La2PdAs2 (P6_3/mmc), +1% (0001) biaxial strain; DFT-PBEsol; average volume per atom 24.7 A^3/atom
ordered Sn0.75Si0.25 (Imm2), 1.5 GPa; DFT (LDA); average volume per atom 29.4 A^3/atom
Pt7Si (Fm-3m); DFT-PBEsol; density 19.55 g/cm³; mean distance to the closest neighbouring atom 2.756 angstrom; unit-cell parameter a 7.794 angstrom; average distance from the Pt site to its 12 nearest neighbors 2.756 angstrom
InAlPAs (P3m1); DFT (LDA); orientationally averaged effective hole mass (harmonic average) 0.173 m0; Hill shear modulus 35.93 GPa; E_Hill 92.33 GPa; second-order elastic constant C11 122.2 GPa; second-order elastic constant C12 49.89 GPa
Ge6Si5C5 (Cm), 6 GPa; DFT-PBEsol; average volume per atom 13.8 A^3/atom
V3HgN2 (P63/mmc); DFT (r2SCAN); DOS near E_F (about ±0.4 eV) 0.711 states/eV per atom
Na4AlGaF10 (C2/m), +5.4% shear strain between [100] and [010]; PET-OMat-S (machine-learned potential); strain energy 2.043 meV/atom; shear stress 0.913 GPa
CaMgCu2As2 (P-3m1); DFT-PBEsol; R at 589 nm 50.74 %; refractive index at 589 nm 4.585; absorption index k at 589 nm 2.458; refractive index at 193 nm 1.455; absorption index k at 193 nm 2.194